First-principles data

At the HSE06 level, InGa2AlAs4 in I-42m shows an energy of formation of -0.47 eV/atom.

According to HSE06, MgIn2Se4 in I-42m has a calculated smallest direct gap of 1.982 eV.

At the r²SCAN+D3(BJ)-ATM level, ZrAuCl6 in P-1 shows a calculated band gap of 0.00 eV.

At the PBEsol+SOC level, MnIn in P6/mmm shows a density of states within about 0.2 eV of the Fermi level of 1.208 states/eV per atom, a largest spin moment on one atom of 3.205 μB and a largest orbital moment on one atom, in size of 0.009 μB.

According to HISS, FrRb2TaO4 in I-42m has a mean electron mass of 0.46 m_e.

According to PET-OMat-S (machine-learned potential), Nb3Au2 in I4/mmm (uniaxially strained by +3% along [100], zero transverse strain) has a lowest optical phonon at the zone centre (negative if imaginary) of 75.29 cm⁻¹.

At the r²SCAN level, TaRu5Al4 in P4/mmm shows a density of 9.531 g/cm³, a mean distance to the nearest neighbour of 2.603 Å, a lattice constant a of 3.044 Å, a lattice constant c of 14.94 Å and a mean distance from the Ta site to its 14 nearest neighbours of 2.830 Å.

According to HSE06, Sr6Ag3Al2Sn in C2 (remark: doubtful: it relaxed to a cell whose proportions differ from the given one's by over 8%) has a volume of 33.6 Å³/atom.

According to r²SCAN, LiAgGa2Te4 in I-4 (+1.2% uniaxial strain along [110]) (remark: without LO-TO splitting) has a top optical phonon of 310 cm-1.

At the SOGGA level, AuCuGa2Te4 in I-42m shows an energy of formation of -0.16 eV/atom.

At the PBEsol level, Ag3VSe4 in P-43m (remark: doubtful) shows a mean electron mass of 3.60 m_e.

At the HSE06 level, Na2CuAsS4 in I-42m (keeping the Na2CuSbS4 lattice) shows a mean distance to the nearest neighbour of 2.376 Å and a mean distance from the As site to its 4 nearest neighbours of 2.197 Å.

According to PET-OMAD-S (machine-learned potential), Cs2Al2N2S in C2/m has a lowest optical phonon at the zone centre (negative if imaginary) of 37.38 cm⁻¹.

At the HISS level, Sc2SnSb in R-3m (keeping the Sc2SnAs lattice) shows a lowest optical phonon at the zone centre (negative if imaginary) of 124.6 cm⁻¹.

According to r²SCAN, CsPbBr3 in Cmcm (+3.6% biaxial strain in the (010) plane, other dimensions held) has a lowest optical phonon at the zone centre (negative if imaginary) of -29.46 cm⁻¹, a mean electronic relative permittivity of 3.622 and a long-wavelength refractive index (mean over directions) of 1.903.

At the PET-OMat-S (machine-learned potential) level, Mo2AlRh in Cmmm shows a shear modulus (Hill average) of 61.62 GPa, a Young's modulus (Hill average) of 168.7 GPa, a Poisson's ratio (Hill average) of 0.368, a longitudinal speed of sound in a polycrystal of 5.764 km/s, a transverse speed of sound in a polycrystal of 2.630 km/s and an elastic Debye temperature of 357.9 K.

At the OFR2 level, SrYAl4 in F-43m (under biaxial strain of -1% in the (110) plane) shows a density of states within about 0.2 eV of the Fermi level of 0.565 states/eV per atom, an energy relative to the unstrained cell of 2.267 meV/atom and a mean in-plane stress, positive in tension of -1.565 GPa.

At the HSE06+D3 level, ZrBr4 (zirconium tetrabromide) in P2/c shows a calculated band gap of 4.03 eV.

According to LAK, Mg3TaIr4 in P4/mmm has a density of states within about 0.2 eV of the Fermi level of 0.197 states/eV per atom.

According to r²SCAN, RhPt2Zn3 in P4/mmm has a resistivity times mean free path, ρλ (along c) of 22.27 10⁻¹⁶ Ω m².

According to BEEF-vdW, Sc6SbAs2Se3 in C2/m has a calculated band gap of 0.00 eV.

According to PBEsol, AgCu2AuSn2 in I4mm (+1.8% shear strain between [110] and [001]) (remark: without LO-TO splitting) has a top optical phonon of 186 cm-1.

At the DD-r²SCANH level, ScInAl2N4 in I-4 shows a calculated band gap of 4.16 eV.

At the r²SCAN level, LaOs2Si2 in I4/mmm shows a volume of 18.0 Å³/atom.